Relaxed structures from a DFT study of atomic Si adsorbed on Al/Cu-terminated θ-CuAl2(101)

They can include metastable forms and reference structures, such as a clean host or a free molecule. Learned potentials proposed many of the starting structures, and made any amorphous part.

A slab (Al48Cu24Si), relaxed in rev-vdW-DF2 with the first 30 atoms held:
73
Lattice="12.0884 0 0 -3.0221 11.6434 0 0 0 20" pbc="T T F"
Al 3.979 2.763 6
Al 10.023 2.763 6
Al 0.957 6.644 6
Al 7.001 6.644 6
Al -2.065 10.525 6
Al 3.979 10.525 6
Cu 0 1.254 6.348
Cu 6.044 1.254 6.348
Cu 3.022 5.135 6.348
Cu 9.066 5.135 6.348
Cu 0 9.016 6.348
Cu 6.044 9.016 6.348
Al 0.957 3.626 6.696
Al 7.001 3.626 6.696
Al 3.979 7.507 6.696
Al 10.023 7.507 6.696
Al 0.957 11.388 6.696
Al 7.001 11.388 6.696
Al 2.065 1.235 7.896
Al 8.11 1.235 7.896
Al -0.957 5.116 7.896
Al 5.088 5.116 7.896
Al 2.065 8.997 7.896
Al 8.11 8.997 7.896
Cu 3.022 3.607 8.244
Cu 9.066 3.607 8.244
Cu 0 7.488 8.244
Cu 6.044 7.488 8.244
Cu 3.022 11.369 8.244
Cu 9.066 11.369 8.244
Al 5.072 2.082 8.596
Al 11.116 2.077 8.589
Al 2.054 5.976 8.59
Al 8.081 5.962 8.582
Al -0.973 9.834 8.597
Al 5.064 9.836 8.61
Al 0.952 3.594 9.727
Al 10.027 7.424 9.745
Al 7.025 3.567 9.766
Al 3.986 7.459 9.76
Al 0.977 11.339 9.773
Al 7.006 11.314 9.771
Cu -0.009 5.94 10.147
Cu 9.053 9.786 10.13
Cu 9.073 2.037 10.161
Cu 3.012 2.051 10.166
Cu 6.026 5.928 10.151
Cu 3.002 9.812 10.16
Al 1.001 0.53 10.329
Al 7.006 0.488 10.507
Al 3.982 4.39 10.51
Al 10.025 4.403 10.491
Al 0.984 8.252 10.509
Al 6.99 8.275 10.53
Al 5.049 1.994 11.634
Al 8.056 5.867 11.641
Al 11.068 2.031 11.748
Al 2.017 5.865 11.678
Al -1.027 9.73 11.694
Al 5.059 9.768 11.686
Cu 9.065 0.418 12.032
Cu -0.008 4.338 12.028
Cu 6.059 4.299 12.028
Cu 3.046 8.187 12.046
Cu 9.062 8.166 12.012
Cu 3.017 0.434 12.101
Al 1.741 2.698 12.305
Al -1.374 6.405 12.342
Al 4.688 6.4 12.343
Al 7.692 2.504 12.366
Al 1.681 10.286 12.355
Al 7.806 10.353 12.376
Si 0.723 0.351 12.856

A slab (Al48Cu24Si), relaxed in rev-vdW-DF2 with the first 30 atoms held:
73
Lattice="12.0884 0 0 -3.0221 11.6434 0 0 0 20" pbc="T T F"
Al 3.979 2.763 6
Al 10.023 2.763 6
Al 0.957 6.644 6
Al 7.001 6.644 6
Al -2.065 10.525 6
Al 3.979 10.525 6
Cu 0 1.254 6.348
Cu 6.044 1.254 6.348
Cu 3.022 5.135 6.348
Cu 9.066 5.135 6.348
Cu 0 9.016 6.348
Cu 6.044 9.016 6.348
Al 0.957 3.626 6.696
Al 7.001 3.626 6.696
Al 3.979 7.507 6.696
Al 10.023 7.507 6.696
Al 0.957 11.388 6.696
Al 7.001 11.388 6.696
Al 2.065 1.235 7.896
Al 8.11 1.235 7.896
Al -0.957 5.116 7.896
Al 5.088 5.116 7.896
Al 2.065 8.997 7.896
Al 8.11 8.997 7.896
Cu 3.022 3.607 8.244
Cu 9.066 3.607 8.244
Cu 0 7.488 8.244
Cu 6.044 7.488 8.244
Cu 3.022 11.369 8.244
Cu 9.066 11.369 8.244
Al 5.074 2.092 8.59
Al 11.104 2.08 8.571
Al 2.029 5.958 8.594
Al 8.121 5.973 8.628
Al 5.077 9.841 8.591
Al -0.974 9.85 8.566
Al 0.963 3.563 9.735
Al 3.985 7.436 9.745
Al 7.011 11.342 9.748
Al 7.023 3.564 9.767
Al 10.06 7.469 9.799
Al 0.967 11.333 9.751
Cu 3.009 2.044 10.137
Cu 3.008 9.801 10.15
Cu 9.046 9.812 10.134
Cu 9.052 2.038 10.155
Cu -0.023 5.929 10.179
Cu 6.042 5.921 10.157
Al 0.96 0.507 10.491
Al 7.015 0.494 10.499
Al 3.974 4.38 10.504
Al 10.034 4.361 10.469
Al 0.96 8.25 10.519
Al 7.022 8.256 10.488
Al 11.089 1.979 11.639
Al -0.978 9.809 11.588
Al 5.062 9.752 11.634
Al 5.029 1.971 11.662
Al 8.015 5.765 11.711
Al 2.021 5.875 11.663
Cu 3.043 0.43 12.026
Cu 9.085 0.422 12.038
Cu 0.047 4.263 12.009
Cu 6.007 4.265 12.038
Cu 3.05 8.186 12.023
Cu 9.104 8.298 12.068
Al 1.681 2.507 12.341
Al 4.7 6.407 12.341
Al 1.672 10.294 12.343
Al 7.691 2.501 12.353
Al -1.37 6.284 12.366
Al 7.714 10.304 12.358
Si 8.789 6.877 13.857
